Calculated properties

When a regular Si atom (as a self-trapping site) near the interface of amorphous HfO2 on amorphous SiO2 (2.9 Å into the amorphous SiO2 from interface 1, at a site bonded to 4 O, Fermi level at the VBM of amorphous HfO2) is calculated with HSE (remark: one site in one model; a nearby site is lower; not converged with the cell's size; not checked against measurements), the ΔEf for charge -2 relative to the neutral site as built is 11.97 eV. We ran r2SCAN with HSE06 band edges on the point defect Znᵢ in luzonite-type Ga₀.₇₅Al₀.₂₅As (an ordered alloy, with the pure elements as reservoirs) (remark: a lower state may be missing; the guest may have taken a host atom's site; not checked against measurements) and found that its midgap formation energy is 2.32 eV and its thermodynamically stable charge state at EF = E_VBM + Eg/2 is 0.00 e.